Formula & Case & Functional & Remark & Infrared band strength per cell, summed over the two in-plane axes [km/mol] \\
\hline
OH-terminated α-cristobalite SiO2(101) with 4.9 single Si-OH groups per nm² & band of the bend of CH bonded to two C and Hf (mixed with the C-C stretch of CH bonded to two C and Hf; the 3rd highest in wavenumber of 6 such; 4 modes per cell) at the reacting site before the step O-Hf(C5H5)2Cl* + H2O → O-Hf(C5H5)2(OH)* + HCl (earlier: HfCp2Cl2 binds at O-H and loses Cl as HCl), 1.6 nm² cell & DFT-PBEsol & not checked against measurements; rough, from few k-points & 8.4 \\